Calculated properties

[DFT (PBEsol)] rhombohedral GeN3Sr3 [#148]: elastic stiffness c33 = 105.6 GPa, elastic stiffness c44 = 42.52 GPa, Hill-averaged Poisson ratio = 0.252, longitudinal sound velocity vl (polycrystalline) = 5.073 km/s, S-wave velocity of the polycrystalline material = 2.921 km/s, Debye temperature from elastic constants = 364.9 K
[DFT (PBEsol)] tetragonal CGe2Pb3 [#119]: elastic stiffness c33 = 66.60 GPa, elastic stiffness c44 = 24.99 GPa, Hill-averaged Poisson ratio = 0.361, longitudinal sound velocity vl (polycrystalline) = 3.013 km/s, S-wave velocity of the polycrystalline material = 1.405 km/s, Debye temperature from elastic constants = 157.3 K
[DFT (PBEsol)] hexagonal Ca3Si5 [#189]: elastic stiffness c33 = 101.1 GPa, elastic stiffness c44 = 43.25 GPa, Hill-averaged Poisson ratio = 0.179, longitudinal sound velocity vl (polycrystalline) = 6.434 km/s, S-wave velocity of the polycrystalline material = 4.021 km/s, Debye temperature from elastic constants = 474.9 K
[HSE06 hybrid DFT] tetragonal Ni2RuY3 [#123]: elastic stiffness c33 = 141.3 GPa, elastic stiffness c44 = 35.28 GPa, Hill-averaged Poisson ratio = 0.318, longitudinal sound velocity vl (polycrystalline) = 4.611 km/s, S-wave velocity of the polycrystalline material = 2.382 km/s, Debye temperature from elastic constants = 296.1 K
[HSE06 hybrid DFT] tetragonal AgMgPt4Sb [#123]: elastic stiffness c33 = 215.6 GPa, elastic stiffness c44 = 62.23 GPa, Hill-averaged Poisson ratio = 0.343, longitudinal sound velocity vl (polycrystalline) = 4.116 km/s, S-wave velocity of the polycrystalline material = 2.011 km/s, Debye temperature from elastic constants = 260.8 K
[DFT (PBEsol)] trigonal I6RbSbZn [#149]: elastic stiffness c33 = 9.20 GPa, elastic stiffness c44 = 4.38 GPa, Hill-averaged Poisson ratio = 0.331, longitudinal sound velocity vl (polycrystalline) = 1.931 km/s, S-wave velocity of the polycrystalline material = 0.970 km/s, Debye temperature from elastic constants = 91.85 K
[HSE06 hybrid DFT] CaRh3InGe [P-6m2]: elastic stiffness c33 = 262.6 GPa, elastic stiffness c44 = 67.99 GPa, Hill-averaged Poisson ratio = 0.321, longitudinal sound velocity vl (polycrystalline) = 4.926 km/s, S-wave velocity of the polycrystalline material = 2.531 km/s, Debye temperature from elastic constants = 319.1 K
[DFT (PBEsol)] rhombohedral HfN2TiZr [#160]: elastic stiffness c33 = 391.9 GPa, elastic stiffness c44 = 99.50 GPa, ħω_p (directional average) = 2.893 eV, basal-plane Drude plasma energy ħω_p = 2.514 eV, ħω_p,c = 3.530 eV, product of resistivity and electron mean free path, averaged over directions = 20.42 10⁻¹⁶ Ω m²
[DFT (PBEsol)] tetragonal N3Sc4 [#139]: elastic stiffness c33 = 338.0 GPa, elastic stiffness c44 = 125.0 GPa, Hill-averaged Poisson ratio = 0.199, longitudinal sound velocity vl (polycrystalline) = 9.107 km/s, S-wave velocity of the polycrystalline material = 5.583 km/s, Debye temperature from elastic constants = 783.6 K
[optB88-vdW] tetragonal AgC2Cs [#123]: elastic stiffness c33 = 224.8 GPa, elastic stiffness c44 = 1.23 GPa, Hill-averaged Poisson ratio = 0.309
[HSE06 hybrid DFT] tetragonal ordered Zr0.5Ti0.5PdCuIn [#115]: elastic stiffness c33 = 170.7 GPa, elastic stiffness c44 = 78.78 GPa, Hill-averaged Poisson ratio = 0.347, longitudinal sound velocity vl (polycrystalline) = 4.761 km/s, S-wave velocity of the polycrystalline material = 2.305 km/s, Debye temperature from elastic constants = 303.1 K
[DFT (PBEsol)] LaPdGa3 [I4mm]: elastic stiffness c33 = 138.7 GPa, elastic stiffness c44 = 43.34 GPa, Hill-averaged Poisson ratio = 0.314, longitudinal sound velocity vl (polycrystalline) = 4.336 km/s, S-wave velocity of the polycrystalline material = 2.256 km/s, Debye temperature from elastic constants = 279.1 K
[WC] K2AlF6 [P-3m1]: elastic stiffness c33 = 36.20 GPa, elastic stiffness c44 = 12.63 GPa, Hill-averaged Poisson ratio = 0.311, longitudinal sound velocity vl (polycrystalline) = 4.114 km/s, S-wave velocity of the polycrystalline material = 2.154 km/s, Debye temperature from elastic constants = 301.3 K
[PBE0-1/3] tetragonal ordered Cd0.2Zn0.8S0.2Te0.8 [#82]: elastic stiffness c33 = 73.16 GPa, elastic stiffness c44 = 32.13 GPa, Hill-averaged Poisson ratio = 0.299, longitudinal sound velocity vl (polycrystalline) = 3.920 km/s, S-wave velocity of the polycrystalline material = 2.099 km/s, Debye temperature from elastic constants = 230.4 K
[DFT (PBEsol)] tetragonal Al2Mo2Ti [#127]: elastic stiffness c33 = 306.7 GPa, elastic stiffness c44 = 126.5 GPa, Hill-averaged Poisson ratio = 0.243, longitudinal sound velocity vl (polycrystalline) = 7.101 km/s, S-wave velocity of the polycrystalline material = 4.139 km/s, Debye temperature from elastic constants = 551.3 K
[DFT (PBEsol)] tetragonal CaO6Ta2 [#123]: elastic stiffness c33 = 472.0 GPa, elastic stiffness c44 = 53.56 GPa, Hill-averaged Poisson ratio = 0.303, longitudinal sound velocity vl (polycrystalline) = 7.051 km/s, S-wave velocity of the polycrystalline material = 3.745 km/s, Debye temperature from elastic constants = 524.3 K